Computed values

Task: estimate the LDA result for PtS in P42/m, no. 84 (+1.5% biaxial strain parallel to (001)).
Answer: energy relative to the unstrained cell 5.761 meV/atom and mean in-plane stress, positive in tension 3.627 GPa

Q: What does r2SCAN give for Ba2ScAuO6 in Fm-3m, no. 225?
A: The energy of formation is -2.32 eV per atom.

Task: estimate the AM05 result for Mg3Y6Cu2Ni in Cmmm, no. 65 (remark: doubtful: it includes the strain energy of another functional's geometry).
Answer: energy of formation -0.16 eV per atom

Task: estimate the LDA result for SnMoS4 in Cm, no. 8 (+4.5% biaxial (100) strain at constant perpendicular cell length).
Answer: density of states within about 0.2 eV of the Fermi level 0.409 states/eV per atom, energy relative to the unstrained cell 34.97 meV/atom and mean in-plane stress, positive in tension 5.633 GPa

Q: What does optB88-vdW give for Pd5Cd in P4/mmm, no. 123?
A: The density of states within about 0.2 eV of the Fermi level is 1.338 states/eV per atom.

Task: estimate the PBEsol result for NbMoW10 in P-1.
Answer: elastic Debye temperature 383.3 K

Task: estimate the PBEsol result for Hf4ZnInN2 in P-6m2, no. 187.
Answer: lowest optical phonon at the zone centre (negative if imaginary) 50.32 cm⁻¹, resistivity from phonons at 300 K (in the basal plane) 39.81 μΩ cm, resistivity from phonons at 300 K (along c) 64.46 μΩ cm, electron-phonon coupling constant λ 0.393 and electrons' mean free path at 300 K 6.087 nm

Q: What does DD-r²SCANH give for LiSc2TaO6 in P21/c?
A: The theoretical smallest direct gap is 6.609 eV.

Task: estimate the PBEsol result for SrAl in Cmcm, no. 63.
Answer: bulk modulus 30 GPa

Task: estimate the rVV10 result for ordered Zr0.25Ti0.75S2 in R-3m, no. 166.
Answer: energy of formation -1.48 eV per atom

Task: estimate the r2SCAN result for Ta2W3IrAl2 in P4mm.
Answer: volume 15.9 Å³ per atom

Task: estimate the PET-MAD-S 1.6 (machine-learned potential) result for Au2HgGeTe4 in I-42m, no. 121 (uniaxial [100] strain of -1%) (remark: without LO-TO splitting).
Answer: top optical phonon 202 cm⁻¹

Task: estimate the r2SCAN result for CaScPt2Al in I-4m2, no. 119.
Answer: resistivity times mean free path, ρλ (along c) 16.14 10⁻¹⁶ Ω m²

Task: estimate the LDA result for ZrTiNbN3 in Imm2, no. 44 (remark: doubtful: it includes the strain energy of another functional's geometry).
Answer: energy of formation -1.91 eV per atom

Q: What does PET-OMat-S (machine-learned potential) give for ScGe2TaO8 in I-4m2, no. 119?
A: The volume is 11.5 Å³ per atom.

Q: What does r2SCAN give for Ca3ZnO4 in Cmmm, no. 65?
A: The theoretical band gap is 3.68 eV.

Q: What does HISS+SOC give for SnGe2SiO8 in Cmmm, no. 65?
A: The theoretical smallest direct gap is 5.133 eV.

Q: What does PBEsol give for ScKTe2 in P-3m1, no. 164 (in the ScAgTe2 lattice) (remark: doubtful)?
A: The mean electronic relative permittivity is 10.61 and the long-wavelength refractive index (mean over directions) is 3.257.

Q: What does r2SCAN give for Ta3Pd in Pm-3n, no. 223?
A: The volume is 17.3 Å³ per atom.

Task: estimate the LDA result for RbBe2F5 in C2, no. 5.
Answer: mean electron mass 0.62 electron masses

Task: estimate the PBEsol result for SrNi3ZnAl in P2/m, no. 10.
Answer: resistivity at 300 K 17.2 μΩ cm

Q: What does r²SCAN+D4 give for Hg2Te2SeS3 in Cm, no. 8 (remark: doubtful: it includes the strain energy of another functional's geometry)?
A: The energy of mixing from HgTeSe2 and HgTeS2 in the C2/m structure is 4.170 meV/atom.

Task: estimate the HSE06 result for Ba2Zn3S5 in Cmmm.
Answer: volume 25.4 Å³ per atom

Q: What does MACE-MPA-0+D3(BJ) (machine-learned potential) give for Cs2Cu2SSe in Amm2, no. 38?
A: The bulk modulus is 19 GPa.

Q: What does PBEsol give for Hg3CdSeTe3 in Pmm2, no. 25?
A: The volume is 33.0 Å³ per atom.

Task: estimate the MACE-MPA-0 (machine-learned potential) result for LaPtGe3 in I4mm (-1.5% uniaxial strain along [001]).
Answer: lowest optical phonon at the zone centre (negative if imaginary) 69.19 cm⁻¹

Q: What does r²SCAN+D3(BJ)-ATM give for Zn3InAlS6 in R3m?
A: The theoretical band gap is 0.19 eV.

Q: What does PBEsol give for Sc2C in P-3m1, no. 164 (+1% biaxial (0001) strain at constant perpendicular cell length)?
A: The lowest optical phonon at the zone centre (negative if imaginary) is 207.7 cm⁻¹.

Task: estimate the PBEsol result for rock-salt TaC in Fm-3m (+1.6% biaxial strain in the (110) plane).
Answer: resistivity at 300 K 17.4 μΩ cm
As measured, unstrained TaC (NaCl type, Fm-3m) has a resistivity of 30 μΩ cm.

Task: estimate the PBEsol result for Ti3TaAl2C2 in P3m1, no. 156.
Answer: lowest optical phonon at the zone centre (negative if imaginary) 86.01 cm⁻¹

Task: estimate the LDA result for chalcopyrite MgSiAs2.
Answer: volume 22.8 Å³ per atom

Task: estimate the r2SCAN result for MgLa2 in Cmcm, no. 63 (-1% biaxial strain parallel to (001)).
Answer: theoretical band gap 0.00 eV